Computed values

Li7TcO6 in R3 by r2SCAN meta-GGA → site moments (Tc) 1.08 μB
CoIr in I4₁/amd by r2SCAN meta-GGA → site moments (Co) 1.86 μB, site moments (Ir) 0.14 μB
UNBr in R-3m by r2SCAN+rVV10 → site moments (U) 1.59 μB, site moments (N) -0.12 μB
TiV₃O₉ in Cc by r2SCAN+U → site moments (Ti) 0.04 μB
AgMnTiS₄ in Imma by r2SCAN meta-GGA → site moments (Ag) -0.04 μB, site moments (Mn) 3.74 μB, site moments (Ti) 0.24 μB
YNi₄Pd₈ in I4/mmm by r2SCAN meta-GGA → site moments (Y) -0.05 μB, site moments (Ni) 0.98 μB
K₂LiMnO₄ in C2/m by r2SCAN+U → site moments (Mn) 1.55 μB
CoTi₄Te₄ in Ibam by r2SCAN+rVV10 → site moments (Co) -0.19 μB
Tl₂Pu₂TiS₆ in C2/m by r2SCAN+rVV10 → site moments (Pu) 4.65 μB, site moments (Ti) 0.18 μB
CaMnSiO4(OH) in P212121 by r2SCAN+U → site moments (Mn) 3.30 μB
EuZnGe in P63/mmc by r2SCAN meta-GGA → site moments (Eu) 6.82 μB, site moments (Ge) -0.06 μB
Hf₂NbCo in P4/mmm by r2SCAN meta-GGA → site moments (Hf) -0.07 μB, site moments (Nb) -0.09 μB, site moments (Co) 1.37 μB